[DFT-r2SCAN] hexagonal MnCoGe, Ir_Co defect, sublattice concentration 1/12: unit-cell edge length a = 4.088 angstrom, length of lattice vector c = 5.359 angstrom, ⟨dNN⟩ (dopant site, 11-fold coordination) = 2.657 angstrom, change in average atomic volume = 1.603 %